DFT results

Q: What does HSE12s give for NiSi2 (space group Fm-3m) (+3.6% biaxial strain in the (111) plane)?
A: The DOS near E_F (about ±0.2 eV) is 0.265 states/eV per atom, the mean carrier speed at the Fermi energy is 7.794 10⁵ m/s, the strain energy E_s is 30.77 meV/atom and the average in-plane stress (tensile positive) is 10.50 GPa.

Task: estimate the HSE12 result for Pt2 Rh1 Zn1 (space group Pmm2).
Answer: DOS near E_F (about ±0.2 eV) 0.556 states/eV per atom and mean carrier speed at the Fermi energy 4.919 10⁵ m/s

Q: What does PBEsol+SOC give for Cu3 Pd4 (space group R3)?
A: The DOS near E_F (about ±0.2 eV) is 0.852 states/eV per atom.

Q: What does GGA-PBEsol give for Ru2 V1 Zr1 (space group P4/mmm) (on the lattice of ZrTaRu2)?
A: The DOS near E_F (about ±0.2 eV) is 1.252 states/eV per atom, the mean carrier speed at the Fermi energy is 2.008 10⁵ m/s, the spin polarisation near the Fermi level is 11.92 % and the largest local spin magnetic moment μ_spin is 0.261 μ_B.